[r2SCAN+rVV10] CdZn4Te4Se (No. 44), point defect Mg(i): difference in total cell magnetic moment (with minus without one interstitial Mg atom) = 0.00 Bohr magnetons
[r²SCAN] Fe3Al2Si3 (No. 2), point defect Mg(i): difference in total cell magnetic moment (with minus without one interstitial Mg atom) = 2 Bohr magnetons